Computed values

Crystal & Space group & Functional & Magnetic moment per atom [μB/atom] \\
\hline
CuBe$_{2}$GaTe$_{4}$ & I$\bar{4}$, tetragonal & HSE06 & 0.0 \\